Calculated properties

The reaction [C4H12NSi]* + Mo(cht)(CO)3 → [C4H12NSi]Mo(cht)(CO)2* + CO (Mo(cht)(CO)3 = tricarbonyl(cycloheptatriene)molybdenum) at a full inhibitor layer of bis(dimethylamino)dimethylsilane (bound by SiMe2(NMe2)2 + H* → SiC4H12N* + C2H7N; 2.1 per nm²), less one molecule per cell, on a-SiO2 with a surface OH coverage of 4.1 per nm² (1.45 nm² supercell) was studied in r²SCAN+rVV10 (remark: not checked against measurements; a lower path may exist; from a constrained structure, not a true saddle; one patch of a glass that a learned potential made; the constraint may raise the top; the reference layer relaxed to a lower form; the slab has a lower form), where its apparent barrier (transition state vs. separated reactants) equals 1.15 eV and its transition-state energy relative to the adsorbed state equals 1.96 eV. Within ωB97M-V//ωB97X-D3(BJ), gaseous Ru(OH) (name: hydroxoruthenium) is found to have a ΔE_relax (cation, neutral geometry → cation geometry) of -0.10 eV. Within r²SCAN, an In atom (with a share of the trapped electrons; neighbours O at 2.09, 2.10 and 2.15 Å; nearest metal In at 2.68 Å; 1.49 Å from the defect) at an O vacancy (charge 0; the missing O was bonded to 3 In and 1 Ga; nearest metals In at 1.5 Å, In at 2.1 Å, In at 2.4 Å, Ga at 2.8 Å and In at 3.7 Å) in non-crystalline InGaZnO4 formed by cooling at 270 kelvin per picosecond (remark: a learned potential made the glass) is found to have a change in atomic-sphere s occupancy Δn_s (same atom, with the defect minus without) of 0.10. The reaction OH* + CF3COOH → O2CCF3* + H2O on a-HfO2 with a surface OH coverage of 6.7 per nm² (10 Pa gas pressure, 1.19 nm² cell) was studied in transition-state theory on optB88-vdW//r²SCAN+rVV10 (remark: r2SCAN+rVV10 missed its lab check on sticking probabilities; an upper limit; no saddle was found; one patch of a glass that a learned potential made; with estimated vibrations), where its log10 of the net rate per site in s⁻¹ at 150 °C, ignoring competing reactions equals 4.4, its log10 of the net rate per site in s⁻¹ at 250 °C, ignoring competing reactions equals 4.3, its log10 of the net rate per site in s⁻¹ at 350 °C, ignoring competing reactions equals 4.3 and its log10 of the net rate per site in s⁻¹ at 450 °C, ignoring competing reactions equals 4.3. the aqueous oxidation of the Si-Si bond of Si(SiH3)2(OH)-SiH3 (a cluster model of silicon) by HO2⁻ (1 further explicit water, etchant at 1 mol/L, multistep oxidation) was studied in ωB97M-V/SMD//B3LYP-D4 (remark: this method missed its lab check; with so few waters the separated reactants lie too high, so the etchant seems too reactive), where its Gibbs free energy of the reactant complex relative to the separated reactants at 25 °C equals -11.2 kJ mol⁻¹, its Gibbs free energy of the first transition state (Si-O bond formation) relative to the separated reactants at 25 °C equals 12.6 kJ mol⁻¹, its ΔG of the adduct intermediate with respect to the separate reactants at 25 °C equals -9.9 kJ mol⁻¹ and its G(product complex) − G(separated reactants) at 25 °C equals -538.6 kJ mol⁻¹. The reaction MoO2Cl2 → MoO2Cl* + Cl* at a full inhibitor layer of (dimethylamino)trimethylsilane (bound by SiMe3(NMe2) → SiC5H14N* + ½ H2; 1.9 per nm²) on Ru(0001) (clean surface) (10 Pa gas pressure, 1.57 nm² cell) was studied in transition-state theory on optB88-vdW//r²SCAN+rVV10 (remark: not checked against measurements; a lower path may exist; from a constrained structure, not a true saddle; the inhibitors move aside, over an unknown barrier; the rate leaves out the wait in a deeper state, so may be far too fast; the top may be a constrained point on the way into the layer; with estimated vibrations), where its log10 of the net rate per site in s⁻¹ at 250 °C, ignoring competing reactions equals 4.1, its log10 of the net rate per site in s⁻¹ at 400 °C, ignoring competing reactions equals 3.5 and its log10 of the net rate per site in s⁻¹ at 550 °C, ignoring competing reactions equals 2.1. Within transition-state theory on rev-vdW-DF2//r²SCAN+rVV10, the reaction SiMe3(NEt2) → C7H18NSi* + H* (by C-H scission, on the surface's metal atoms; SiMe3(NEt2) = (diethylamino)trimethylsilane) on bare TiN(100) slab (10 Pa gas pressure, 1.16 nm² cell) (remark: this method missed its lab check on sticking probabilities; with estimated vibrations) is found to have an E_a(from adsorbed state, 250 °C) in the Arrhenius rate law of 1.64 eV, a log10 of the surface reaction rate constant relative to the adsorbed state, k in s⁻¹, T = 250 °C of -2.0, a log10 of the rate constant of the reverse reaction in s⁻¹ at 250 °C of 5.5 and a log10 of the reactive uptake coefficient at 250 °C of -14.7. A surface Si atom (bonded to 3 Si, and to N of the adsorbate; 0.4 Å below the adsorbate-free surface's top heavy atom) beside intact adsorbed HNEt2 on adsorbate-free Si(100) with buckled Si-Si dimers in a p(2×2) arrangement (adsorbate coverage of 0.85 per nm²) was studied in HSE06 ΔSCF on r²SCAN+rVV10 geometries, where its Si 2p3/2 XPS peak position on a binding-energy scale zeroed at the adsorbate-free surface's vacuum level and calibrated with one measured line equals 105.01 eV and its Si 2p3/2 core-level shift with respect to the substrate line equals 0.72 eV. the reaction Al(CH3CH(CH2)CH3)3Cl* → Al(CH3CH(CH2)CH3)3* + Cl* on Al-terminated Al3Ta(110) was studied in harmonic transition-state theory on r²SCAN+rVV10//rev-vdW-DF2 (remark: the same calculation in rev-vdW-DF2 missed its lab check on barriers), where its log10 k_fwd (s⁻¹) at 200 °C equals 7.1, its log10 k_fwd (s⁻¹) at 300 °C equals 8.2, its log10 k_fwd (s⁻¹) at 400 °C equals 8.9 and its log10 of the reverse rate constant in s⁻¹ at 300 °C, per site at unit coverages equals 9.3. Within r²SCAN+rVV10 on rescaled rev-vdW-DF2 geometries, inward hopping of H atoms at the stepped (321) facet of Mo (14.4 at./nm² of adsorbed H (8 per simulation cell), weakest-bound atom migrating from the shallower (≤ 2.15 Å) to the deeper (2.15–4.3 Å) subsurface region, most stable site in each, others as surface spectators) (remark: not checked against measurements) is found to have an overall energy barrier without zero-point correction of 0.50 eV. Within RPBE on rescaled r²SCAN geometries, O trapped at a vacancy of Si in Pd2Si (P-62m) (the lowest of the inequivalent Si sites) (remark: not checked against measurements) is found to have a log₁₀(N_vac/N_host) for a trapped O fraction of 0.5 at T = 100 °C of -7.9, a log₁₀(N_vac/N_host) for a trapped O fraction of 0.5 at T = 400 °C of -4.5 and a log₁₀(N_vac/N_host) for a trapped O fraction of 0.5 at T = 800 °C of -2.9. Within CCSD(T)//ωB97X-D3(BJ), the gas-phase dissociation Al(nPr)Cl → Al(nPr) + Cl (remark: not checked against measurements) is found to have a 0 K bond dissociation energy of 3.63 eV.